{"formula": "amorphous phase of In-Ga-Zn-O with 5:1:6 cation stoichiometry", "case": "O atom (bonded to 2 In and 2 Zn at 1.88 to 2.22 Å), quenched sample no. 4, free of defects", "xc": "HSE06 on r²SCAN geometries", "remark": "such values missed their lab check; a learned potential made the glass", "¹⁷O QCC (C_Q) [MHz]": -2.13}
{"formula": "low-density amorphous InGaZnO₄ (5.53 g/cm³)", "case": "O atom (bonded to 4 In; 3.26 Å from the defect) at an O vacancy (charge 0; the missing O was bonded to 4 In; nearest metals In at 2.0 Å, In at 2.1 Å, In at 2.5 Å, In at 2.5 Å and Ga at 3.5 Å)", "xc": "r2SCAN", "remark": "such values missed their lab check; a learned potential made the glass", "¹⁷O QCC (C_Q) [MHz]": -2.79, "EFG asymmetry parameter η": 0.88}
{"formula": "amorphous Ga2O3", "case": "O atom (bonded to 3 Ga; 3.01 Å from the defect) at interstitial H (charge +1; as a hydroxyl; nearest metals Ga at 2.4 Å, Ga at 2.5 Å, Ga at 2.5 Å, Ga at 2.7 Å and Ga at 2.8 Å)", "xc": "r2SCAN", "remark": "such values missed their lab check; a learned potential made the glass", "¹⁷O QCC (C_Q) [MHz]": 4.42, "EFG asymmetry parameter η": 0.80}
{"formula": "amorphous ternary oxide containing indium and zinc in a mole ratio of 1 to 3", "case": "O atom (bonded to 1 In and 3 Zn; to 4 Zn without the defect; 2.29 Å from the defect) at an O vacancy (charge 0; the missing O was bonded to 1 In and 3 Zn; nearest metals Zn at 1.8 Å, Zn at 1.8 Å, Zn at 1.8 Å, In at 2.2 Å and Zn at 3.1 Å)", "xc": "r2SCAN", "remark": "such values missed their lab check; a learned potential made the glass; includes a lasting rearrangement of the glass", "¹⁷O QCC (C_Q) [MHz]": 1.77, "EFG asymmetry parameter η": 0.73}
{"formula": "amorphous In-Ga oxide (In:Ga = 1:5)", "case": "O atom (bonded to 1 In and 2 Ga; 3.43 Å from the defect) at an O vacancy (charge +2; the missing O was bonded to 1 In and 2 Ga; nearest metals Ga at 2.0 Å, In at 2.4 Å, Ga at 2.5 Å, Ga at 3.4 Å and Ga at 3.7 Å)", "xc": "LAK on r²SCAN geometries", "remark": "such values missed their lab check; a learned potential made the glass; the structure isn't a minimum in HSE06; includes a lasting rearrangement of the glass", "¹⁷O QCC (C_Q) [MHz]": 4.02}
{"formula": "amorphous ternary oxide containing indium and zinc in a mole ratio of 2 to 1", "case": "O atom (bonded to 3 In; 2.52 Å from the defect) at interstitial H (charge -1; as H on metal; nearest metals In at 1.9 Å, In at 1.9 Å, In at 3.0 Å, In at 3.1 Å and In at 3.4 Å)", "xc": "r2SCAN", "remark": "such values missed their lab check; a learned potential made the glass; the structure isn't a minimum in HSE06; usually not the lowest form at this charge", "¹⁷O QCC (C_Q) [MHz]": 3.62, "EFG asymmetry parameter η": 0.16}
{"formula": "amorphous phase of In-Ga-Zn-O with 2:1:2 cation stoichiometry", "case": "O atom (bonded to 2 In and 2 Zn; 3.01 Å from the defect) at interstitial H (charge -1; as H on metal; nearest metals Zn at 1.6 Å, In at 2.0 Å, Zn at 2.8 Å, Zn at 3.5 Å and Zn at 3.6 Å)", "xc": "LAK on r²SCAN geometries", "remark": "such values missed their lab check; a learned potential made the glass; usually not the lowest form at this charge", "¹⁷O QCC (C_Q) [MHz]": 2.85}
{"formula": "amorphous phase of In-Ga-Zn-O with 1:3:2 cation stoichiometry", "case": "O atom (bonded to 1 Ga and 3 Zn at 1.82 to 2.02 Å), quenched sample no. 2, free of defects", "xc": "HSE06 on r²SCAN geometries", "remark": "such values missed their lab check; a learned potential made the glass", "¹⁷O QCC (C_Q) [MHz]": -2.96}
{"formula": "amorphous phase of In-Ga-Zn-O with 10:1:1 cation stoichiometry", "case": "O atom (neighbours In at 2.11 Å (which has 4 O), In at 2.19 Å (6 O), In at 2.20 Å (5 O); 3.16 Å from the defect) at an O vacancy holding one H (charge -1; as H on metal; the missing O was bonded to 3 In; nearest metals In at 2.1 Å, In at 2.2 Å, In at 2.4 Å, Ga at 2.9 Å and In at 3.5 Å)", "xc": "LAK on r²SCAN geometries", "remark": "such values missed their lab check; a learned potential made the glass; it may ionize in a larger cell; metals trap two of the electrons, and in HSE06 such forms are almost never as stable as charge +1; includes a lasting rearrangement of the glass", "¹⁷O QCC (C_Q) [MHz]": 3.43, "EFG asymmetry parameter η": 0.21}
{"formula": "amorphous In-Ga oxide (In:Ga = 3:1)", "case": "O atom (bonded to 2 In and 1 Ga; 3.47 Å from the defect) at an O vacancy holding one H (charge +1; as H on metal; the missing O was bonded to 1 In and 2 Ga; nearest metals Ga at 1.8 Å, Ga at 2.2 Å, In at 2.3 Å, In at 3.2 Å and Ga at 3.2 Å)", "xc": "HSE06 on r²SCAN geometries", "remark": "such values missed their lab check; a learned potential made the glass", "¹⁷O QCC (C_Q) [MHz]": 5.22}
{"formula": "amorphous In-Ga-Zn oxide (In:Ga:Zn = 1:2:1)", "case": "O atom (bonded to 2 In and 2 Ga; 3.13 Å from the defect) at an O vacancy holding one H (charge -1; as H on metal; the missing O was bonded to 2 In and 1 Ga; nearest metals Ga at 1.6 Å, In at 1.9 Å, In at 2.3 Å, In at 3.2 Å and Zn at 3.3 Å)", "xc": "HSE06 on r²SCAN geometries", "remark": "such values missed their lab check; a learned potential made the glass; metals trap two of the electrons, and in HSE06 such forms are almost never as stable as charge +1; the sign means little, as η is near 1", "¹⁷O QCC (C_Q) [MHz]": 1.65}
{"formula": "amorphous phase of In-Ga-Zn-O with 3:1:2 cation stoichiometry", "case": "O atom (bonded to 3 In; to 4 In without the defect; 3.44 Å from the defect) at interstitial H (charge -1; as a hydroxyl; nearest metals Zn at 2.5 Å, Ga at 2.6 Å, Zn at 2.6 Å, Zn at 2.6 Å and In at 2.7 Å)", "xc": "HSE06 on r²SCAN geometries", "remark": "such values missed their lab check; a learned potential made the glass; it may ionize in a larger cell; metals trap two of the electrons, and in HSE06 such forms are almost never as stable as charge +1; includes a lasting rearrangement of the glass; the sign means little, as η is near 1", "¹⁷O QCC (C_Q) [MHz]": 3.59}
{"formula": "amorphous phase of In-Ga-Zn-O with 1:3:6 cation stoichiometry", "case": "O atom (bonded to 1 Ga and 2 Zn at 1.79 to 1.97 Å) (the higher in coupling of 2 such), quenched sample no. 2, free of defects", "xc": "LAK on r²SCAN geometries", "remark": "such values missed their lab check; a learned potential made the glass", "¹⁷O QCC (C_Q) [MHz]": 4.38}
{"formula": "amorphous ternary oxide containing indium and zinc in a mole ratio of 1 to 5", "case": "O atom (bonded to 1 In and 3 Zn; 3.20 Å from the defect) at interstitial H (charge -1; as a hydroxyl; nearest metals Zn at 2.3 Å, Zn at 2.3 Å, Zn at 2.6 Å, Zn at 2.7 Å and Zn at 2.9 Å)", "xc": "HSE06 on r²SCAN geometries", "remark": "such values missed their lab check; a learned potential made the glass; it may ionize in a larger cell; metals trap two of the electrons, and in HSE06 such forms are almost never as stable as charge +1", "¹⁷O QCC (C_Q) [MHz]": -3.02}
{"formula": "amorphous phase of In-Ga-Zn-O with 2:1:3 cation stoichiometry", "case": "O atom (bonded to 1 In and 3 Zn at 1.99 to 2.05 Å), quenched sample no. 2, free of defects", "xc": "r²SCAN with semicore states", "remark": "such values missed their lab check; a learned potential made the glass", "¹⁷O QCC (C_Q) [MHz]": -1.88}
{"formula": "amorphous ternary oxide containing indium and gallium in a mole ratio of 2 to 1", "case": "O atom (bonded to 2 In and 2 Ga at 1.83 to 2.62 Å), quenched sample no. 1, free of defects", "xc": "HSE06 on r²SCAN geometries", "remark": "such values missed their lab check; a learned potential made the glass", "¹⁷O QCC (C_Q) [MHz]": 4.32}
{"formula": "amorphous phase of In-Ga-Zn-O with 4:1:1 cation stoichiometry", "case": "O atom (bonded to 3 In; 3.55 Å from the defect) at an O vacancy (charge 0; the missing O was bonded to 3 In and 1 Zn; nearest metals In at 1.9 Å, In at 2.0 Å, In at 2.4 Å, Zn at 2.7 Å and Ga at 3.6 Å)", "xc": "r2SCAN", "remark": "such values missed their lab check; a learned potential made the glass; it may ionize in a larger cell; the sign means little, as η is near 1", "¹⁷O QCC (C_Q) [MHz]": 4.94, "EFG asymmetry parameter η": 0.93}
{"formula": "amorphous ternary oxide containing indium and zinc in a mole ratio of 1 to 1", "case": "O atom (bonded to 2 In and 2 Zn at 1.94 to 2.18 Å) (the lower in coupling of 2 such), quenched sample no. 2, free of defects", "xc": "HSE06 on r²SCAN geometries", "remark": "such values missed their lab check; a learned potential made the glass", "¹⁷O QCC (C_Q) [MHz]": -4.31}
{"formula": "amorphous ternary oxide containing indium and gallium in a mole ratio of 1 to 2", "case": "O atom (bonded to 1 In and 2 Ga at 1.83 to 2.19 Å), quenched sample no. 2, free of defects", "xc": "HSE06 on r²SCAN geometries", "remark": "such values missed their lab check; a learned potential made the glass", "¹⁷O QCC (C_Q) [MHz]": -5.06}
{"formula": "amorphous In-Ga-Zn oxide (In:Ga:Zn = 1:1:4)", "case": "O atom (bonded to 1 In, 1 Ga and 1 Zn; 3.73 Å from the defect) at an O vacancy (charge 0; the missing O was bonded to 1 In, 1 Ga and 1 Zn; nearest metals In at 1.9 Å, Zn at 2.0 Å, Ga at 2.0 Å, Zn at 3.2 Å and Zn at 3.3 Å)", "xc": "LAK on r²SCAN geometries", "remark": "such values missed their lab check; a learned potential made the glass; it may ionize in a larger cell", "¹⁷O QCC (C_Q) [MHz]": 4.83}
{"formula": "amorphous Ga-Zn oxide (Ga:Zn = 1:5)", "case": "O atom (bonded to 4 Zn; 3.03 Å from the defect) at an O vacancy (charge +2; the missing O was bonded to 4 Zn; nearest metals Zn at 2.4 Å, Zn at 2.5 Å, Zn at 2.5 Å, Zn at 2.7 Å and Zn at 3.6 Å)", "xc": "r2SCAN", "remark": "such values missed their lab check; a learned potential made the glass", "¹⁷O QCC (C_Q) [MHz]": 3.04, "EFG asymmetry parameter η": 0.31}
{"formula": "amorphous ternary oxide containing indium and gallium in a mole ratio of 1 to 1", "case": "O atom (bonded to 2 In and 1 Ga; 3.38 Å from the defect) at interstitial H (charge -1; as a hydroxyl; nearest metals In at 2.4 Å, Ga at 2.5 Å, In at 2.5 Å, In at 2.7 Å and Ga at 3.0 Å)", "xc": "r2SCAN", "remark": "such values missed their lab check; a learned potential made the glass; metals trap two of the electrons, and in HSE06 such forms are almost never as stable as charge +1; includes a lasting rearrangement of the glass", "¹⁷O QCC (C_Q) [MHz]": 5.00, "EFG asymmetry parameter η": 0.13}
{"formula": "amorphous phase of In-Ga-Zn-O with 1:4:1 cation stoichiometry", "case": "O atom (bonded to 1 In and 3 Ga at 1.87 to 2.62 Å), quenched sample no. 2, free of defects", "xc": "HSE06 on r²SCAN geometries", "remark": "such values missed their lab check; a learned potential made the glass", "¹⁷O QCC (C_Q) [MHz]": 4.40}
{"formula": "amorphous phase of In-Ga-Zn-O with 4:2:3 cation stoichiometry", "case": "O atom (bonded to 1 In and 3 Zn at 1.94 to 2.20 Å), quenched sample no. 1, free of defects", "xc": "HSE06 on r²SCAN geometries", "remark": "such values missed their lab check; a learned potential made the glass", "¹⁷O QCC (C_Q) [MHz]": -2.26}
{"formula": "amorphous ternary oxide containing gallium and zinc in a mole ratio of 2 to 1", "case": "O atom (bonded to 2 Ga and 1 Zn; 2.88 Å from the defect) at an O vacancy holding one H (charge +1; as H on metal; the missing O was bonded to 2 Ga and 2 Zn; nearest metals Ga at 1.8 Å, Zn at 2.1 Å, Ga at 2.4 Å, Zn at 2.6 Å and Ga at 3.4 Å)", "xc": "HSE06 on r²SCAN geometries", "remark": "such values missed their lab check; a learned potential made the glass", "¹⁷O QCC (C_Q) [MHz]": 6.05}
{"formula": "amorphous phase of In-Ga-Zn-O with 2:3:1 cation stoichiometry", "case": "O atom (bonded to 2 In, 1 Ga and 1 Zn; to 1 In, 1 Ga and 1 Zn without the defect; 3.42 Å from the defect) at an O vacancy holding one H (charge -1; as H on metal; the missing O was bonded to 1 In, 2 Ga and 1 Zn; nearest metals Zn at 1.5 Å, Ga at 1.8 Å, Ga at 2.1 Å, Zn at 2.6 Å and In at 3.6 Å)", "xc": "LAK on r²SCAN geometries", "remark": "such values missed their lab check; a learned potential made the glass; metals trap two of the electrons, and in HSE06 such forms are almost never as stable as charge +1", "¹⁷O QCC (C_Q) [MHz]": 3.15}
{"formula": "amorphous phase of In-Ga-Zn-O with 5:1:3 cation stoichiometry", "case": "O atom (bonded to 2 In, 1 Ga and 1 Zn; 3.52 Å from the defect) at an O vacancy (charge 0; the missing O was bonded to 4 In; nearest metals In at 1.8 Å, In at 2.2 Å, In at 2.3 Å, In at 2.5 Å and In at 3.7 Å)", "xc": "LAK on r²SCAN geometries", "remark": "such values missed their lab check; a learned potential made the glass", "¹⁷O QCC (C_Q) [MHz]": 2.04}
{"formula": "amorphous phase of In-Ga-Zn-O with 3:1:1 cation stoichiometry", "case": "O atom (bonded to 3 In and 1 Ga; 2.98 Å from the defect) at an O vacancy holding two H (charge 0; as two H on metals; the missing O was bonded to 2 In and 2 Zn; nearest metals Zn at 1.9 Å, In at 2.2 Å, Zn at 2.5 Å, In at 2.5 Å and Zn at 3.0 Å)", "xc": "LAK on r²SCAN geometries", "remark": "such values missed their lab check; a learned potential made the glass", "¹⁷O QCC (C_Q) [MHz]": -1.46}
{"formula": "amorphous phase of In-Ga-Zn-O with 2:2:1 cation stoichiometry", "case": "O atom (bonded to 2 Ga and 1 Zn; 3.71 Å from the defect) at interstitial H (charge -1; as H on metal; nearest metals In at 1.8 Å, Ga at 2.7 Å, In at 2.9 Å, Ga at 3.3 Å and Ga at 3.7 Å)", "xc": "LAK on r²SCAN geometries", "remark": "such values missed their lab check; a learned potential made the glass; usually not the lowest form at this charge; includes a lasting rearrangement of the glass", "¹⁷O QCC (C_Q) [MHz]": 5.06}
{"formula": "amorphous phase of In-Ga-Zn-O with 1:1:2 cation stoichiometry", "case": "O atom (bonded to 1 Ga and 2 Zn; 3.03 Å from the defect) at interstitial H (charge +1; as a hydroxyl; nearest metals Zn at 2.4 Å, Zn at 2.6 Å, Zn at 2.9 Å, In at 2.9 Å and In at 3.4 Å)", "xc": "r2SCAN", "remark": "such values missed their lab check; a learned potential made the glass", "¹⁷O QCC (C_Q) [MHz]": 4.86, "EFG asymmetry parameter η": 0.35}